First-principles data

According to RPBE//r2SCAN+rVV10, the etch step (*O)2Si(OH)2 + HF(g) + NH3(g) → (*O)2SiF(OH) + H2O(g) + NH3(g) (HF replacing OH, with NH3 as the proton's relay) on hydroxylated (0001) surface of α-quartz SiO2 with 9.7 geminal silanol groups nm⁻² (1.44 nm² cell) (remark: not checked against measurements; a proton is already shared or passed in the adsorbed state) has a co-adsorption energy of both molecules before reaction (negative if bound) of -0.71 eV. According to r2SCAN, (11-22) cleavage of hexagonal aluminum nitride AlN in P63mc (wurtzite structure, a corrugated cut whose sides interlock by 0.31 Å, with Al outermost on one side and N on the other) (remark: this cut was chosen for its relaxed work, and a flat one may break fewer bonds) has a largest atomic magnetic moment (at a rigid opening of 1.9 Å) of 0.33 μB, a largest atomic magnetic moment (at a rigid opening of 2.6 Å) of 0.60 μB and a largest atomic magnetic moment (at a rigid opening of 3.6 Å) of 0.60 μB. At the LAK on r2SCAN geometries level, an O atom (bonded to 3 In and 1 Zn at 1.93 to 2.20 Å) in a-InZnO (In:Zn = 2:1) (defect-free, quenched sample 5) (remark: such values missed their lab check; a learned potential made the glass) shows a quadrupole coupling C_Q of ¹⁷O of 0.92 MHz. At the HSE06 on r2SCAN geometries level, Zn2SnO4 (P4122) with 12.5% Mo substitution for Zn (3.1×10²¹ cm⁻³) (periodic array of neutral dopants, site beside 6 O, at the undoped r2SCAN lattice, no spin-orbit coupling) (remark: not checked against measurements; the Fermi level is uncertain) shows a Fermi level above the conduction band edge of 1.902 eV. According to r2SCAN with semicore states, the 18 In atoms in amorphous indium gallium zinc oxide with an atomic ratio of In:Ga:Zn = 1:2:1 (defect-free, quenched sample 5) (remark: such values missed their lab check, which had only other elements; a learned potential made the glass) has a mean size of the quadrupole coupling C_Q of ¹¹⁵In (over all) of 261 MHz, a mean size of the quadrupole coupling C_Q of ¹¹⁵In (over the 10 bonded to 5 O) of 290 MHz and a mean size of the quadrupole coupling C_Q of ¹¹⁵In (over the 7 bonded to 6 O) of 225 MHz. At the optB88-vdW//rev-vdW-DF2 level, the dissociation of adsorbed SiH2Cl2 into adsorbed SiH2Cl and Cl on CO-precovered Co/Si-terminated CoSi(100) (3.4 CO/nm²) (1.17 nm² cell) (remark: the same calculation in rev-vdW-DF2 missed its lab check on clean surfaces' barriers; the barrier may be too high, as the path starts above the reactants' lowest state) shows an activation barrier from the adsorbed reactant of 0.70 eV, a reverse activation barrier from the separately adsorbed products of 0.82 eV and an energy of the transition state relative to the gas-phase reactant of -1.02 eV. At the binary-encounter-Bethe (BEB) theory on G0W0 levels//ωB97X-D3(BJ) level, gaseous GaHI2 (name: hydridodiiodogallium) (remark: not checked against measurements) shows an electron energy at the peak of the ionization cross section of 56 eV. According to HSE06, a scandium atom occupying a hafnium lattice site in hafnium zirconium oxide HfZrO4 in Pc (net spin 2 μB at charge +1 and 1 μB at charge 0) (remark: the same atoms are lower as another defect; the host itself traps this carrier about as well) has a transition level above valence band (+1/0) of 0.51 eV and a transition level below conduction band (+1/0) of 5.11 eV. According to rev-vdW-DF2, CH3CH(CH3)OH adsorbed on Ru(0001) precovered with 1.3 cod per nm² (1.59 nm² cell, cod: 1,5-cyclooctadiene) has a net Bader charge on the adsorbate of -0.04 e, a work function change on adsorption of -0.28 eV and a highest harmonic wavenumber of the adsorbate of 3359 cm-1. At the HSE06-D3(BJ)//r2SCAN+rVV10 with a ωB97M-V cluster correction level, the etch step (*Si)Si(OH)3 + H2O(g) → *SiH + Si(OH)4(g) (H2O breaking the last Si-Si back bond; once the site has reacted with 2 H2O) on (110)-oriented silicon in which every top surface atom carries one H atom (1.25 nm² cell) (remark: not checked against measurements) shows an adsorption energy before reaction (negative if bound) of -0.46 eV. At the PBE0-D3(BJ)//ωB97X-D3(BJ) level, the gas-phase ion-pair formation e⁻ + Mo(CO)5(NMe3) → Mo(CO)5⁻ + NMe3⁺ + e⁻ (remark: not checked against measurements) shows a thermochemical threshold energy at 0 K of 6.86 eV. According to HSE06 on r2SCAN+rVV10 geometries, polar orthorhombic HfO2 (space group 29) with cation-site Gd at 6.25% and compensating O vacancies on 1.56% of the O sublattice ((111) film at +1% biaxial strain, one quasi-random Hf30Gd2O63 cell, uniform polarization reversal through the tetragonal structure) (remark: not checked against measurements) has a switching barrier of 65.3 meV per formula unit.